Calculated properties

At the r²SCAN level, a substitutional Sb impurity at the S site (SbS) (4-fold site) in MgTa₂S₄ (magnesium tantalum sulfide) (Imm2) (1-in-20 replacement) shows a computed gap between filled and empty levels of 0.000 eV. At the DD-r2SCANH+SOC level, a neutral Cu-on-Bi antisite in CuBiSF2 (Cmcm) (30-atom cell) shows a computed gap between filled and empty levels of 1.382 eV. At the evGW@r2SCAN level, a substitutional Ir impurity at the Si site (IrSi) in beta-cristobalite SiO₂ (I4̄2d) (1-in-16 replacement) shows a computed gap between filled and empty levels of 5.637 eV. According to GGA-PBEsol, a neutral S interstitial in Hg3ZnS4 (P-43m) (32-atom cell) has a computed gap between filled and empty levels of 0.000 eV. At the r2SCAN+D3(BJ) level, a substitutional Sn impurity at the Te site (SnTe) in InSiTe₃ (P3̄1m) (1-in-18 replacement) shows a computed gap between filled and empty levels of 0.032 eV. At the MN15-L level, a neutral Pb-on-Te antisite (PbTe) in Pb₂CdSTe₂ (P3̄m1) (24-site supercell) shows a computed gap between filled and empty levels of 0.000 eV. According to r2SCAN+rVV10, a substitutional Ge impurity at the Ga site (GeGa) (site 2 of 6) in Ga₃AlP₃Sb (P3m1) (1-in-18 replacement) has a computed gap between filled and empty levels of 0.000 eV. According to r2SCAN+D3(BJ)+SOC, a substitutional Ba impurity at the Ti site (BaTi) in 1T-TiS₂ (with 25% barium) has a computed gap between filled and empty levels of 0.000 eV. According to vdW-DF2, a neutral vacancy on the Ru sublattice (VRu) in Ru₃Te₈ (ruthenium telluride) (R3̄) (33-site supercell) has a computed gap between filled and empty levels of 0.000 eV. At the SOGGA level, a neutral As-on-Sb antisite (AsSb) (site 3 of 5) in In₂Al₆As₃Sb₅ (R3m) (48-site supercell) shows a computed gap between filled and empty levels of 0.000 eV. According to DFT-LDA, Ir substituting for Ge in Bi2Ge3O9 (P63/m) (1 in 6) has a computed gap between filled and empty levels of 0.395 eV. At the RS-DDH level, a neutral O self-interstitial (Oᵢ) in FrYO₂ (francium yttrium oxide) (P6₃/mmc) (32-site supercell) shows a computed gap between filled and empty levels of 2.281 eV, a net spin moment of the cell of 2 μB and a largest spin moment on one atom of 0.951 μB. According to r²SCAN, a substitutional Pd impurity at the Si site (PdSi) in cubic BaSi₂ (1-in-16 replacement) has a computed gap between filled and empty levels of 0.000 eV. According to GGA-PBEsol, a substitutional Nb impurity at the Al site (NbAl) (15-fold site) in Fe₃Al₂Si₃ (iron aluminum silicide) (P1̄) (1-in-8 replacement) has a computed gap between filled and empty levels of 0.000 eV. At the r2SCAN50 level, wurtzstannite Cu₂ZnSnS₄ shows a computed gap between filled and empty levels of 3.960 eV. At the HSE level, a substitutional O impurity at the F site (OF) in Li₂TiF₆ (lithium titanium fluoride) (P3̄1m) (with 2.78% oxygen) shows a computed gap between filled and empty levels of 3.597 eV, a net spin moment of the cell of 1 μB and a largest spin moment on one atom of 0.837 μB. According to WC, a substitutional Tl impurity at the Hg site (TlHg) in HgZnSn₂Sb₄ (mercury zinc tin antimonide) (I4̄) (with 12.5% thallium) has a computed gap between filled and empty levels of 0.000 eV. At the PBEsol+D3(BJ) level, In substituting for Cd in CdZnSeTe (Pmm2) (25% In) shows a computed gap between filled and empty levels of 0.000 eV. At the r2SCAN50 level, a substitutional La impurity at the Ti site (LaTi) in rutile TiO₂ (P4₂/mnm) (with 25% lanthanum) shows a computed gap between filled and empty levels of 6.780 eV, a net spin moment of the cell of 1 μB and a largest spin moment on one atom of 0.787 μB. At the GGA-PBEsol level, Ga₁₁SnP₄As₄Sb₄ (Cm) shows a computed gap between filled and empty levels of 0.000 eV. According to HSE, a substitutional Ge impurity at the C site (GeC) (site 4 of 4) in ordered Ta₁.₇₅Nb₀.₂₅C (P3m1) (1-in-16 replacement) has a computed gap between filled and empty levels of 0.000 eV. According to r²SCAN, a substitutional Ta impurity at the Hf site (TaHf) in ordered Hf₀.₂Zr₀.₈Zn (P4/mmm) (1-in-4 replacement) has a computed gap between filled and empty levels of 0.000 eV. At the HSE level, a substitutional O impurity at the As site (OAs) (site 1 of 7) in In₃Al₄As₇ (indium aluminum arsenide) (Cm) (1-in-21 replacement) shows a computed gap between filled and empty levels of 0.000 eV. At the vdW-DF2 level, a neutral vacancy on the In sublattice (VIn) (site 1 of 3) in ordered In₀.₇₅Ga₀.₂₅As (Pm) (32-site supercell) shows a computed gap between filled and empty levels of 0.000 eV. At the HSE level, a neutral vacancy on the In sublattice (VIn) in beta-NaFeO2-type LiInS₂ (32-site supercell) shows a computed gap between filled and empty levels of 1.404 eV, a net spin moment of the cell of 1 μB and a largest spin moment on one atom of 0.416 μB. At the vdW-DF3-opt2 level, In₂Ga₅As₂Sb₅ (Imm2) shows a computed gap between filled and empty levels of 0.000 eV. According to HSE, a neutral Ga-on-As antisite (GaAs) (site 3 of 6) in In₆GaPAs₆ (P1) (42-site supercell) has a computed gap between filled and empty levels of 0.000 eV. At the HSE level, Sn substituting for Sb (site 3 of 3) in Al8As5Sb3 (P1) (1 in 6) shows a computed gap between filled and empty levels of 0.000 eV. At the HSE level, N substituting for As (site 3 of 6) in GaBAs2 (P3m1) (1 in 24) shows a computed gap between filled and empty levels of 0.555 eV. According to HSE, a substitutional Ge impurity at the As site (GeAs) (site 3 of 3) in In₈P₄As₃Sb (P3m1) (1-in-9 replacement) has a computed gap between filled and empty levels of 0.000 eV. According to GGA-PBEsol, a substitutional Zr impurity at the Nb site (ZrNb) in a sheet of NbSn₃S₈ (niobium tin sulfide) (1-in-4 replacement) has a computed gap between filled and empty levels of 0.000 eV. At the HSE level, LaNiO₆At (P312) shows a computed gap between filled and empty levels of 1.304 eV.